Q: What does GGA-PBEsol give for RbCuMnS₂ in I4̄m2 ((001) biaxial strain, ε∥ = -4.5%, ε⊥ = 0)?
A: The largest on-site spin moment is 3.934 Bohr magnetons.

Task: estimate the PBE+D3(BJ) result for HfZr3S2Se6 in Pm (-1.5% uniaxial strain along [010]).
Answer: strain-induced change in total energy 2.002 meV per atom and σ_uniaxial (tensile > 0) -1.787 GPa

Task: estimate the r2SCAN meta-GGA result for GaBiO₄ in P3₁21.
Answer: calculated VBM–CBM gap 1.3 eV

Q: What does r2SCAN meta-GGA give for Ag4SeTe in Pc (at 1 GPa)?
A: The volume is 21 Å³ per atom.